Computed values

compound; symmetry; system; functional; remark; result
CoSi2; Fm-3m; off-center substitutional Ta at the Co site; RPBE; not checked against measurements; "ΔE_f relative to the most stable Ta site (Co-rich limit set by E_f = 0 for a native defect) 1.95 eV; ΔE_f relative to the most stable Ta site (Si-rich limit set by E_f = 0 for a native defect) 0.99 eV; ΔE_f relative to the most stable Ta site (midpoint chemical potentials) 1.44 eV"
amorphous In-Ga oxide (In:Ga = 2:1); -; "O atom (bonded to 3 In and 1 Ga; 3.05 Å from the defect) at an O vacancy holding one H (charge +1; as H on metal; the missing O was bonded to 2 In and 1 Ga; nearest metals In at 1.9 Å, In at 2.1 Å, Ga at 2.6 Å, Ga at 3.1 Å and Ga at 3.3 Å)"; DFT (r2SCAN); "not checked against measurements; a learned potential made the glass; without the cell's charged background, about 0.2 eV higher per unit of positive charge; with the core hole its sign may differ"; "O 1s binding energy shift in the initial-state approximation, relative to the O mean in the pristine film 0.21 eV; initial-state oxygen 1s core-electron binding energy minus that of the same atom without the defect -0.07 eV"